Calculated properties

(010) NbBiO4 surface (C2/c, monoclinic), 5.6 Å thick layer by DFT (LDA) (remark: doubtful: it includes the strain energy of another functional's geometry) -> E_surf 1.1 J/m²